Formula	System	Theory	Remark	Shift of the vacuum level from the unmodified surface (against the potential deep in the slab) [eV]
rearranged a-Si$_3$N$_4$ with F and NH, loaded with 6.9 adsorbed HF per nm²	1.16 nm² slab cell	RPBE//r²SCAN+rVV10	a rebuilt layer, which a real surface needn't reach; one patch of a glass that a learned potential made	-0.16